{"formula": "bare β-Si3N4(0001)", "case": "band of the antisymmetric C-H stretch of CH3 bonded to C (6 modes per cell) at the reacting site after the step Hf(NEtMe)4 → Hf(NEtMe)3* + NEtMe*, 1.5 nm² cell", "xc": "r²SCAN+rVV10", "remark": "such values missed their lab check in r2SCAN+rVV10; the product may have lower forms", "harmonic wavenumber (intensity-weighted mean) [cm-1]": 3082, "anharmonic wavenumber (Morse estimate) [cm-1]": 2952, "harmonic wavenumber with D in place of H [cm-1]": 2281}
{"formula": "H-capped (001) face of silicon with 2×1 periodicity", "case": "band of the scissor of BH2 bonded to two Si (one mode per cell) at the reacting site after the step BH3(g) + H* → BH2* + H2(g) (at a surface Si atom), cell area 2.4 nm²", "xc": "r²SCAN+rVV10", "remark": "the product may have lower forms", "harmonic wavenumber [cm-1]": 1070, "harmonic wavenumber with D in place of H [cm-1]": 826}
{"formula": "α-cristobalite SiO2(101) with a single-silanol density of 4.9 nm⁻²", "case": "band of the Hf-N stretch of NH2 bonded to Hf and N (mixed with the skeletal bend at NH bonded to Hf and N; one mode per cell) at the reacting site after the step O-HfCl3* + N2H4 → O-HfCl2(NHNH2)* + HCl (earlier: HfCl4 binds at O-H and loses Cl as HCl), cell area 1.6 nm²", "xc": "PBEsol", "remark": "such values missed their lab check in r2SCAN+rVV10; the product may have lower forms; less sure, as it couples to atoms that were held", "harmonic wavenumber [cm-1]": 357}
{"formula": "wurtzite GaN", "sg": "P63mc", "case": "hydrogen–cadmium complex (H_i–Cd_Ga), charge 0, Cs symmetry, local vibrational mode: the 3rd highest of 4, a bend or wag of H across its bond to N", "xc": "r2SCAN", "harmonic wavenumber [cm-1]": 982}